DFT results

* PtLa (Fm-3m, No. 225), (110) surface plane, 4.2 Å slab: HSE06 (remark: doubtful: it includes the strain energy of another functional's geometry) surface energy per unit area 0.93 J/m²
* MnCr2V (I4/mmm, No. 139), (100) surface plane, 10.0 Å slab: r2SCAN-L (remark: doubtful: it includes the strain energy of another functional's geometry) surface energy per unit area 3.18 J/m²
* ordered Zr2.5Ti0.5Zn2 (P4/mmm, No. 123), (110) surface plane, 9.2 Å slab: HSE12 (remark: doubtful: it includes the strain energy of another functional's geometry) surface energy per unit area 1.80 J/m²
* CrRuP2 (Pmc21, No. 26), (010) surface plane, 12.2 Å slab: vdW-DF3-opt1 (remark: doubtful: it includes the strain energy of another functional's geometry) surface energy per unit area 2.61 J/m²
* NbRuP (Pnma), (001) surface, 3.6 Å film: PBEsol surface energy per unit area 2.71 J/m²
* orthorhombic NiGdO3, (100) surface plane, 10.9 Å slab: HSE06 (remark: doubtful: it includes the strain energy of another functional's geometry) surface energy per unit area 1.23 J/m²
* Cs2TeCl4Br2 (I4/mmm, No. 139), (100) surface plane, 15.1 Å slab: r2SCAN surface energy per unit area 0.10 J/m²
* La2NiGa6 (Fm-3m), (110) surface, 12.5 Å film: MACE-MPA-0 (machine-learned potential) surface energy per unit area 0.94 J/m²
* FeCo4Ni7 (P-1), (001) surface, 18.0 Å film: BEEF-vdW (remark: doubtful: it includes the strain energy of another functional's geometry) surface energy per unit area 2.09 J/m²
* Fe3VZr2 (P63/mmc, No. 194), (10-10) surface plane, 8.7 Å slab: r2SCAN (remark: doubtful) surface energy per unit area 2.24 J/m²
* Ga2Ta4C (Pbam, No. 55), (100) surface plane, 10.8 Å slab: GAM (remark: doubtful: it includes the strain energy of another functional's geometry) surface energy per unit area 2.79 J/m²
* Sc2Cu2In (P4/mbm), (100) surface, 14.3 Å film: r2SCAN+D3(BJ)+SOC surface energy per unit area 1.91 J/m²
* BaMg2Bi2 (I4/mmm), (101) surface, 17.6 Å film: HSE06 surface energy per unit area 0.48 J/m²
* TiSiGe (Fdd2, No. 43), (010) surface plane, 6.5 Å slab: WC (remark: doubtful: it includes the strain energy of another functional's geometry) surface energy per unit area 1.97 J/m²
* SnNiRhLaAs (P4/nmm, No. 129), (101) surface plane, 11.9 Å slab: HSE06 (remark: doubtful: it includes the strain energy of another functional's geometry) surface energy per unit area 1.10 J/m²
* Pb2STe (R3m), (11-20) surface, 8.5 Å film: r2SCAN+rVV10+SOC (remark: doubtful: it includes the strain energy of another functional's geometry) surface energy per unit area 0.38 J/m²
* C54 TiGe2 (Fddd, No. 70), (001) surface plane, 8.7 Å slab: r2SCAN+rVV10 (remark: doubtful: it includes the strain energy of another functional's geometry) surface energy per unit area 1.85 J/m²
* In4BaSb2 (C2/m, No. 12), (010) surface plane, 5.1 Å slab: r2SCAN (remark: doubtful: it includes the strain energy of another functional's geometry) surface energy per unit area 0.41 J/m²
* RhPSe (P213), (001) surface, 11.6 Å film: PBEsol surface energy per unit area 1.29 J/m²
* CaMg2PBi (P3m1, No. 156), (11-20) surface plane, 6.7 Å slab: r2SCAN surface energy per unit area 0.72 J/m²
* InPdTi (P63/mmc, No. 194), (10-10) surface plane, 12.0 Å slab: r2SCAN surface energy per unit area 1.72 J/m²
* ordered Mg0.8Zn0.2Se (R3m, No. 160), (11-20) surface plane, 6.2 Å slab: HSE06 surface energy per unit area 0.48 J/m²
* CoFe4 (Fmmm, No. 69), (010) surface plane, 5.9 Å slab: SevenNet-l3i5 (machine-learned potential) surface energy per unit area 2.63 J/m²
* Ga2AgRhLa (P4/nmm, No. 129), (100) surface plane, 8.6 Å slab: PET-OMAD-S (machine-learned potential) surface energy per unit area 1.04 J/m²
* NbPt2 (Immm), (100) surface, 5.6 Å film: HSE03+SOC (remark: doubtful: it includes the strain energy of another functional's geometry) surface energy per unit area 2.43 J/m²
* CoLaGe2 (Cmcm, No. 63), (001) surface plane, 6.3 Å slab: LDA (remark: doubtful: it includes the strain energy of another functional's geometry) surface energy per unit area 1.43 J/m²
* Bi4Pt3Te2 (P31m, No. 157), (10-10) surface plane, 12.2 Å slab: HISS (remark: doubtful: it includes the strain energy of another functional's geometry) surface energy per unit area 0.65 J/m²
* K3WS4 (I-43m), (001) surface, 7.6 Å film: PBEsol surface energy per unit area 0.23 J/m²
* Zn5PtY6 (Cmmm, No. 65), (010) surface plane, 7.4 Å slab: r2SCAN surface energy per unit area 1.21 J/m²
* ZnNiY2O6 (R-3, No. 148), (11-20) surface plane, 8.1 Å slab: PBEsol surface energy per unit area 1.23 J/m²
* HgLi2HF6 (C2/m, No. 12), (100) surface plane, 8.4 Å slab: HSE03+SOC (remark: doubtful: it includes the strain energy of another functional's geometry) surface energy per unit area 0.14 J/m²
* MgLaPd4In2 (R-3m), (11-20) surface, 4.5 Å film: r2SCAN surface energy per unit area 1.04 J/m²